HfGe3O8 [P-1], P-1 order with 41% unlike pairs / optPBE-vdW (remark: doubtful: it includes the strain energy of another functional's geometry) / energy relative to the ordered P2 structure: -1.005 meV/atom